First-principles data

amorphous InGaZnO4 with 6.9 OH/nm², band of the bend of OH bonded to Al and In (the lower in wavenumber of 2 such; one mode per cell) at the reacting site after the step O-AlCl2* + H2O → O-AlCl(OH)* + HCl (earlier: AlCl3 monomer binds at O-H and loses Cl as HCl), cell area 1.2 nm² | r²SCAN+rVV10 (remark: one small patch, and a learned potential made the glass; noisy force constants; the product may have lower forms) | weight of the assigned motion in the band 59 %
TS3 for H2O-mediated Si-O bond rupture in SiF3-OSiH3, a cluster representing SiO2, in aqueous solution, 1 further explicit water, in pure water, associative path; at this point: Si-O breaks | B3LYP-D4/C-PCM | Si–O distance to the leaving group 2.459 Å | abs(ν_imag) 59 cm^-1
Cl/Si(100)-(2×1) (two Cl per dimer, one on each atom), one impact of a neutral 25 eV Xe atom, straight down the normal, aimed 1.91 Å off the Si atom sitting 1.2 Å below the top and 0.14 Å off the Si atom sitting 2.5 Å below the top, slab at 0 K | r²SCAN molecular dynamics (remark: one trajectory, not a mean) | residual kinetic energy of the retained atoms when the run ends at 607 fs 4.45 eV | ΔPE at the last time step (607 fs) 13.56 eV | total energy absorbed by the damping that represents the bulk at the final time of 607 fs 6.88 eV
β-PbF2 (111) surface, reaction Pb* + 2 F* + 2 CH3OH(g) → Pb vacancy + Pb(OCH3)2(g) + 2 HF(g) at a top Pb atom (originally bonded to 7 F), 1.35 nm² surface cell | rev-vdW-DF2//r²SCAN+rVV10 (remark: r2SCAN+rVV10 missed its lab check on which materials etch; may include a rearrangement of the surface; the vacancy's form may be peculiar to r2SCAN+rVV10) | energy of the overall reaction per atom removed 4.24 eV
hydroxylated monoclinic HfO2(-111), with 2.3 terminal OH, 2.3 bridging OH and 2.3 H2O per nm², surface Hf atom (bonded to 6 O; 2.3 Å below the adsorbate-free surface's top heavy atom) beside intact adsorbed hexafluoroacetylacetone (enol), coverage 0.76 per nm² | PBEsol ΔSCF on r²SCAN+rVV10 geometries (remark: its lab check passed, but had no case like this; its calibration, in a metal, may not carry over; at best metastable, as a reacted form is lower; a bond of the surface opens; less sure for a transition metal in a compound) | Hf 4f7/2 core ionization energy (relative to the vacuum level of the surface with no adsorbate, calibrated using one experimental peak) 20.59 eV
elementary step *PH → *H + *P on the Al-terminated (10-11) surface of Ni2Al3 | harmonic transition-state theory on rev-vdW-DF2 (remark: this method missed its lab check on barriers) | log10 of the forward rate coefficient in s⁻¹ at 200 °C 10.3 | log10 of the forward rate coefficient in s⁻¹ at 300 °C 10.7 | log10 of the forward rate coefficient in s⁻¹ at 400 °C 11.0 | log₁₀(k_−1/s⁻¹), reverse step, per site with θ = 1 for each reacting adsorbate, T = 300 °C 1.5
aqueous half-reaction [Cu(HO2)(H2O2)(O2)(H2O)] + H2O + e⁻ ⇌ [Cu(HO2)3(H2O)2]⁻, ligand, in any protonation state: peroxide | r²SCAN-D4/SMD//B3LYP-D4 with 12 explicit outer waters (remark: the method's mean absolute error on like measurements is 0.30 V; a ligand is largely a radical, so the oxidation state is only formal; a species may have a lower form; a species often fell apart among outer waters) | E⁰ vs. standard hydrogen electrode 0.65 V
amorphous InGaZnO_x (In/Ga/Zn molar ratio 2/3/1), O atom (bonded to 2 In and 2 Ga; 3.55 Å from the defect) at an O vacancy (charge +2; the missing O was bonded to 1 In, 2 Ga and 1 Zn; nearest metals In at 2.0 Å, Ga at 2.0 Å, Zn at 2.2 Å, Ga at 2.4 Å and Ga at 3.4 Å) | r²SCAN (remark: not checked against measurements; a learned potential made the glass; includes a lasting rearrangement of the glass; without the cell's charged background, about 0.2 eV higher per unit of positive charge; with the core hole its sign may differ) | O 1s binding energy shift without final-state effects, relative to the O average in the defect-free film -0.48 eV | O 1s binding energy shift in the initial-state approximation, relative to the same atom without the defect -0.46 eV
single H substituting for one O in amorphous In–Si oxide of composition In:Si = 5:1, at EF = E_CBM, against ½O2 and ½H2 | HSE06 (relaxed in HSE06) (remark: a learned potential made the glass; not checked against measurements; some of its traps are shallow in r2SCAN, and may ionise in a larger cell; at some sites another trap is over 1 eV lower) | standard deviation of the formation energy over sites, charge state -1 0.70 eV
Ge(110) with a monolayer of H (one on each outermost Ge atom), etch step (*Ge)(*GeH)2Ge• + CHF3(g) → (*Ge)(*GeH)2GeF + CHF2(g) (the dangling bond taking F from CHF3), 1.36 nm² surface cell | r²SCAN+rVV10 | zero-point energy correction to the barrier relative to the adsorbed reactant -0.10 eV | ZPE correction to the transition-state energy relative to the separated reactants -0.08 eV | zero-point energy correction to the adsorption energy prior to reaction 0.02 eV | zero-point vibrational energy (ZPVE) correction to the reaction energy, with reactants and products at infinite separation -0.10 eV
cubic Y2O3, complex formed by Ca incorporated on the Y sublattice and Ge incorporated on the Y sublattice, charge +2, spin 1, on the Y site with 6 O at a mean 2.28 Å and the Y site with 6 O at a mean 2.28 Å, about C1 symmetry, nucleus: O with 2 Y at 2.24 to 2.29 Å and 1 Ca at 2.38 Å, with the most spin | HSE06 | isotropic ¹⁷O hyperfine constant A_iso -20.3 MHz | uniaxial hyperfine constant b of the oxygen-17 nucleus (A∥ = a + 2b) -63.0 MHz | ¹⁷O CQ -15.6 MHz | asymmetry parameter η 0.06 | integrated spin magnetization in the atom's Voronoi volume 0.867 electrons | local s-channel spin population (PAW-sphere projection) 0.011 electrons
Si-for-Mo substitution at the CSL interface of tetragonal MoSi2(110) and TiN(111) (Ti-terminated), TiN strained 0.9% and 0.6% to fit a 4:9 surface-cell match at 0.1°, antisite density one per 0.71 nm² | RPBE (remark: not checked against measurements; an idealized interface, with no sites tried inside the TiN) | energy change on moving the solute from a substitutional site in bulk MoSi2 to the most stable segregation site -3.41 eV